HSE06 on r2SCAN geometries predicts that an O atom (bonded to 1 In, 1 Ga and 2 Zn; to 1 In, 1 Ga and 1 Zn without the defect; 3.80 Å from the defect) at an O vacancy (charge 0; the missing O was bonded to 1 In and 2 Ga; nearest metals Ga at 1.7 Å, In at 1.9 Å, Ga at 2.4 Å, In at 3.3 Å and Ga at 3.4 Å) in amorphous InGaZnO4 (cooled at 3 K/ps) (remark: such values missed their lab check; a learned potential made the glass) has a ¹⁷O quadrupolar coupling constant C_Q of -2.34 MHz.